{"formula": "W substituting for Al at the Σ7 (321)[-111] symmetric tilt grain boundary in CsCl-type NiAl", "case": "1.09 solute atoms per nm²", "xc": "r2SCAN + Landauer transport", "remark": "this method missed its lab check on pure metals' clean boundaries; may not be converged", "change in specific resistance relative to the clean grain boundary [fΩ m²]": 0.287, "areal resistance [fΩ m²]": 1.03, "mean electron reflectivity [%]": 51.7, "G/A (Landauer) [×10¹⁵ S/m²]": 0.5039}
{"formula": "copper at the Σ5 [001](310) symmetrical tilt grain boundary in fcc iridium", "case": "substitutional solute on the Ir site, 1.07 atoms nm⁻²", "xc": "PBEsol + Landauer transport", "remark": "the same calculation in r2SCAN missed its lab check on pure metals' clean boundaries; may not be converged", "change in specific resistance relative to the clean grain boundary [fΩ m²]": -0.007, "areal resistance [fΩ m²]": 0.777, "mean electron reflectivity [%]": 61.5, "G/A (Landauer) [×10¹⁵ S/m²]": 0.7916}
{"formula": "Mn substituting for Cu at the Σ5 (310)[001] symmetric tilt grain boundary in θ-CuAl2", "case": "1.1 solute atoms/nm²", "xc": "LDA + Landauer transport", "remark": "the same calculation in r2SCAN missed its lab check on pure metals' clean boundaries; may include another fault beside the boundary; the solute hardly binds there; the solute's site lies off the boundary plane; the functionals differ widely on the added resistance; what a magnetic solute adds depends strongly on the functional; the functionals differ on the solute's moment; may not be converged", "change in specific resistance relative to the clean grain boundary [fΩ m²]": 0.188, "areal resistance [fΩ m²]": 0.620, "mean electron reflectivity [%]": 37.5, "G/A (Landauer) [×10¹⁵ S/m²]": 0.6049}
{"formula": "Al substituting for Ti at the (131) twin boundary in C54 TiSi₂", "case": "1.37 solute atoms nm⁻², cell setting with a shortest and c longest", "xc": "PBEsol + Landauer transport", "remark": "the same calculation in r2SCAN missed its lab check on pure metals' clean boundaries; may not be converged", "change in specific resistance relative to the clean grain boundary [fΩ m²]": -0.15, "areal resistance [fΩ m²]": 1.77, "mean electron reflectivity [%]": 52.4, "G/A (Landauer) [×10¹⁵ S/m²]": 0.2967}
{"formula": "Ni solute at the Σ9 (114)[11̄0] STGB in fcc Cu", "case": "substitutional solute on the Cu site, 3.69 atoms nm⁻²", "xc": "LAK + Landauer transport", "remark": "the same calculation in r2SCAN missed its lab check on pure metals' clean boundaries; a lower structure may exist; the solute hardly binds there; the solute's site lies off the boundary plane; may not be converged", "change in specific resistance relative to the clean grain boundary [fΩ m²]": 0.041, "areal resistance [fΩ m²]": 0.163, "mean electron reflectivity [%]": 15.5, "G/A (Landauer) [×10¹⁵ S/m²]": 0.9546}
{"formula": "Mo-doped Σ3 (111)[11̄0] coherent twin grain boundary of fcc Rh", "case": "substitutional solute on the Rh site, 5.33 atoms nm⁻²", "xc": "PBEsol + Landauer transport", "remark": "the same calculation in r2SCAN missed its lab check on pure metals' clean boundaries; may not be converged", "change in specific resistance relative to the clean grain boundary [fΩ m²]": 0.229, "areal resistance [fΩ m²]": 0.307, "mean electron reflectivity [%]": 40.4, "G/A (Landauer) [×10¹⁵ S/m²]": 1.313}
{"formula": "Sn at the Σ19 symmetric tilt GB with boundary plane (116) and tilt axis [11̄0] in bcc Mo", "case": "substitutional solute on the Mo site, 1.63 atoms nm⁻²", "xc": "PBEsol + Landauer transport", "remark": "the same calculation in r2SCAN missed its lab check on pure metals' clean boundaries; may not be converged", "change in specific resistance relative to the clean grain boundary [fΩ m²]": 0.043, "areal resistance [fΩ m²]": 0.863, "mean electron reflectivity [%]": 52.3, "G/A (Landauer) [×10¹⁵ S/m²]": 0.6061}
{"formula": "Cl impurity at the bcc W Σ9 (221)[11̄0] symmetric tilt GB", "case": "substitutional solute on the W site, 1.11 atoms nm⁻²", "xc": "LAK + Landauer transport", "remark": "the same calculation in r2SCAN missed its lab check on pure metals' clean boundaries; may not be converged", "change in specific resistance relative to the clean grain boundary [fΩ m²]": 0.17, "areal resistance [fΩ m²]": 2.34, "mean electron reflectivity [%]": 62.9, "G/A (Landauer) [×10¹⁵ S/m²]": 0.2687}
{"formula": "symmetric Σ5 [001] tilt grain boundary on the (210) plane of CsCl-type RuAl containing P in place of Al", "case": "2.51 solute atoms/nm²", "xc": "PBEsol + Landauer transport", "remark": "the same calculation in r2SCAN missed its lab check on pure metals' clean boundaries; may not be converged", "change in specific resistance relative to the clean grain boundary [fΩ m²]": 0.45, "areal resistance [fΩ m²]": 2.15, "mean electron reflectivity [%]": 74.3, "G/A (Landauer) [×10¹⁵ S/m²]": 0.3450}
{"formula": "Ni at the symmetric tilt GB in hcp Ru with boundary plane (112̄1) and tilt axis [11̄00]", "case": "substitutional solute on the Ru site, 2.39 atoms nm⁻²", "xc": "r2SCAN + Landauer transport", "remark": "this method missed its lab check on pure metals' clean boundaries; may not be converged", "change in specific resistance relative to the clean grain boundary [fΩ m²]": 0.061, "areal resistance [fΩ m²]": 0.457, "mean electron reflectivity [%]": 41.7, "G/A (Landauer) [×10¹⁵ S/m²]": 0.9140}
{"formula": "Mg substituting for Ni at the (011) twin boundary in MnP-type NiSi", "case": "3.01 solute atoms per nm²", "xc": "PBEsol + Landauer transport", "remark": "the same calculation in r2SCAN missed its lab check on pure metals' clean boundaries; the solute changed the boundary's structure; may not be converged", "change in specific resistance relative to the clean grain boundary [fΩ m²]": 0.17, "areal resistance [fΩ m²]": 1.95, "mean electron reflectivity [%]": 52.7, "G/A (Landauer) [×10¹⁵ S/m²]": 0.2695}